Calculations on an In atom (bonded to 6 O; 3.61 Å from the defect) at an O vacancy (charge 0; the missing O was bonded to 2 In, 1 Ga and 1 Zn; nearest metals Ga at 1.6 Å, In at 1.9 Å, Zn at 2.0 Å, In at 2.3 Å and In at 3.6 Å) in InGaZnO$_4$ (amorphous, quench rate = 270 K/ps) with r²SCAN (remark: such values missed their lab check, which had only other elements; a learned potential made the glass) yield a quadrupole coupling C_Q of ¹¹⁵In of 109 MHz and a field-gradient asymmetry η of 0.79.